Computed values

At the PET-OMat-S (machine-learned potential) level, Co4Al3Si (No. 229) shows a S-wave velocity of the polycrystalline material of 3.553 km s⁻¹ and an elastic Debye temperature θ_D of 527.1 K.
According to DFT (r2SCAN), AgHg2AlTe4 (I-42m) (at 1.5 GPa) has an atomic volume of 32.0 Å³ per atom.